First-principles data

| Formula | Space group | System | Theory | Remark | Result |
|---|---|---|---|---|---|
| NbTi₂C | - | (100) thin film, thickness ≈ 10 Å, indices referred to the ordered cell, Cr substituted for the outermost Ti | HSE12s | - | DOS within ~0.2 eV of EF 0.408 states/eV per atom; spin polarisation near the Fermi level -3.83 %; max. atomic spin moment ms 2.723 μ_B |
| HfZr2NbN4 | P4/mmm | (110) surface, 6.7 Å film | HSE06 | - | DOS within ~0.2 eV of EF 0.289 states/eV per atom |
| Ga₂Au₂HfLa(112̄0) | P6̄m2, No. 187 | 8.9 Å slab | SG4 | - | DOS within ~0.2 eV of EF 0.872 states/eV per atom |
| Mg3Ir2CuIn3 | P-62m | (10-10) surface, 13.2 Å film | HSE06 | doubtful | DOS within ~0.2 eV of EF 0.344 states/eV per atom |
| Nb2Mo | I4/mmm | - | HSE12 | - | DOS within ~0.2 eV of EF 0.671 states/eV per atom; Fermi-surface average of vF 6.554 10⁵ m/s |
| TaHf₂Ge₂(101) | P4/mbm, No. 127 | 9.8 Å slab | optB86b-vdW | - | DOS within ~0.2 eV of EF 0.598 states/eV per atom |
| Sn₃PtRu₂Mg₃(101̄0) | P6̄2m, No. 189 | 6.5 Å slab | BEEF-vdW | doubtful | DOS within ~0.2 eV of EF 0.638 states/eV per atom |
| Al₃CuSc₂YGe₂ | Amm2, No. 38 | - | v2-sregTM | - | DOS within ~0.2 eV of EF 0.472 states/eV per atom |
| InAgSe₂ | R3m, No. 160 | - | r2SCAN | - | DOS within ~0.2 eV of EF 0.156 states/eV per atom; Fermi-surface average of vF 2.849 10⁵ m/s |
| SnPd₂Ca | - | (001) thin film, thickness ≈ 11 Å, indices referred to the ordered cell, Sr substituted for the outermost Ca | HSE06 | - | DOS within ~0.2 eV of EF 0.292 states/eV per atom |
| AlGaAs₂(112̄0) | P3̄m1, No. 164 | 9.4 Å slab | r2SCAN | doubtful: the cell's symmetry or starting geometry may have kept it from a lower structure | DOS within ~0.2 eV of EF 0.324 states/eV per atom |
| RhGaO4 | I41md | (110) surface, 11.2 Å film | PBEsol | - | DOS within ~0.2 eV of EF 0.597 states/eV per atom |